Ga-Zn-O in the amorphous phase (Ga:Zn at. ratio 1:2), O atom (bonded to 4 Zn; 2.56 Å from the defect) at an O vacancy holding one H (charge +1; as H on metal; the missing O was bonded to 4 Zn; nearest metals Zn at 1.7 Å, Zn at 1.9 Å, Zn at 2.1 Å, Zn at 2.4 Å and Zn at 3.4 Å); r2SCAN (remark: not checked against measurements; a learned potential made the glass; without the cell's charged background, about 0.2 eV higher per unit of positive charge; with the core hole its sign may differ); O 1s BE shift (initial state only) vs. mean O BE of the defect-free film 0.02 eV; initial-state chemical shift of the O 1s XPS binding energy from the same atom's defect-free value 0.44 eV
amorphous In-Zn oxide (In:Zn = 2:1), O atom (bonded to 4 In; 2.59 Å from the defect) at interstitial H (charge -1; as H on metal; nearest metals In at 1.9 Å, In at 1.9 Å, In at 2.5 Å, In at 3.1 Å and In at 3.4 Å); r2SCAN (remark: not checked against measurements; a learned potential made the glass; the structure isn't a minimum in HSE06; usually not the lowest form at this charge; includes a lasting rearrangement of the glass; without the cell's charged background, about 0.2 eV higher per unit of positive charge; with the core hole its sign may differ); O 1s BE shift (initial state only) vs. mean O BE of the defect-free film 0.33 eV; initial-state chemical shift of the O 1s XPS binding energy from the same atom's defect-free value -0.09 eV